crystal & system & functional & remark & result \\
\hline
a regular O atom near the interface of amorphous HfO2 on amorphous InGaZn4O7 & 1.0 Å into the amorphous HfO2 from interface 1, total charge +1, reaction: O-H → H on another O, sought towards the channel's middle & HISS & one path at one site in one model; not checked against measurements & forward reaction barrier 0.32 eV; reverse reaction barrier 0.40 eV; total-energy change from initial to final state -0.07 eV \\
amorphous Si3N4 with 4.3 NH2 and 4.3 NH per nm² & reaction [C2H2N3]* + Ru(EtCp)2 → EtCp* + [C2H2N3]Ru(EtCp) (Ru(EtCp)2 = bis(ethylcyclopentadienyl)ruthenium) at a full inhibitor layer of 1,2,4-triazole (bound by triazole + NH2* → C2H2N3* + NH3; 3.4 per nm²), less one molecule per cell,, 1.16 nm² cell & optB88-vdW//r2SCAN+rVV10 & not checked against measurements; from a constrained structure, not a true saddle; its edge-sharing tetrahedra may be unusually reactive; one patch of a glass that a learned potential made; the slab has a lower form & transition-state energy relative to the separated reactants 4.06 eV; E_TS − E_IS, with the adsorbed state as initial state (IS) 5.42 eV \\